Simulation summary

Crystal	Symmetry	System	Theory	Result
SnHf2SiO8	I-4m2	point defect V_Hf^0 (4-fold site), calculated in a cell of 24 atoms	GGA-PBEsol	net spin moment of the cell 4 μB; largest spin moment on one atom 0.532 μB
Al3Ga2P4As	R3m	-	PET-OMAD-S (machine-learned potential)	bulk modulus 78 GPa